Formula	Symmetry	Case	Theory	Mean outward NN displacement Δr around the defect [Å]	Largest atomic shift in the host crystal [Å]
Sc3TiN4	Pm-3m	V_Sc[0] defect, 32 atoms/cell	DFT (PBEsol)	0.077	0.189
GeSi3O8	C2	Ge_Si[0] defect (site 2 of 2), 24 atoms/cell	DFT (PBEsol)	0.114	0.151
MgCdSnSiO6	R3	Cd_Sn[0] defect, 70 atoms/cell	r2SCAN meta-GGA	0.104	0.160
GaBP2	P3m1	V_P[0] defect (next to 3 B and 1 Ga), 36 atoms/cell	DFT (PBEsol)	0.114	0.639
Na2MnCl4	Pbam	V_Mn[0] defect, 28 atoms/cell	DFT (PBEsol)	0.165	0.316
CaCdSn	P31m	neutral Sn vacancy (next to 6 Ca and 3 Cd), 27-atom cell	DFT-LDA	-0.095	0.212
ZrTiNbN3	Imm2	V_Nb[0] defect, 30 atoms/cell	r2SCAN meta-GGA	0.087	0.159
anatase-type zirconium(IV) oxide	I4_1/amd	V_O[0] defect, 30 atoms/cell	DFT (PBE)	0.004	0.056
W4SeS7	Cm	neutral S vacancy (site 3 of 7), 24-atom cell	r2SCAN+D3(BJ)	-0.042	0.049
TiNbSiGe	Cm	V_Ti[0] defect, 32 atoms/cell	r2SCAN meta-GGA	-0.076	0.346
FeNiB2	Amm2	Fe_Ni[0] defect, 24 atoms/cell	DFT (PBEsol)	-0.029	0.063
Na6SnWO8	P2	V_O[0] defect (site 4 of 4), 32 atoms/cell	DFT (PBEsol)	0.085	0.390
Sn5Si	P-3m1	Si_Sn[0] defect (site 2 of 5), 36 atoms/cell	DFT (PBEsol)	-0.172	0.201
InAlPAs	P3m1	V_As[0] defect (next to 3 Al and 1 In), 36 atoms/cell	r2SCAN meta-GGA	-0.224	0.759
Hf3As2S3	P-62m	neutral As vacancy, 24-atom cell	r2SCAN meta-GGA	0.236	0.349
D019 Ti3Sn	-	Sn_Ti[0] defect, 24 atoms/cell	DFT (PBEsol)	0.021	0.133
SnSi9	Cm	neutral Si vacancy (site 6 of 9), 30-atom cell	r2SCAN meta-GGA	-0.176	0.415
ScRuP	P-62m	neutral P-on-Ru antisite, 27-atom cell	DFT (PBEsol)	0.007	0.308
lithium aluminum disulfide (LiAlS2)	R3m	V_Al[0] defect, 28 atoms/cell	DFT (PBEsol)	0.014	1.719
In2GaAlO6	P-6m2	In_Ga[0] defect, 40 atoms/cell	DFT (PBEsol)	0.122	0.126
NaCuAs	P63/mmc	neutral Na vacancy, 24-atom cell	DFT (PBE)	-0.010	0.032
La2Y3LuO9	Cm	neutral Lu-on-Y antisite (site 3 of 3), 30-atom cell	DFT (PBE)	-0.025	0.054
GeSi13	R3m	neutral Si vacancy (site 1 of 13), 42-atom cell	DFT (PBEsol)	-0.482	1.117
TiW	P21/m	neutral W vacancy, 32-atom cell	r2SCAN meta-GGA	-0.037	0.383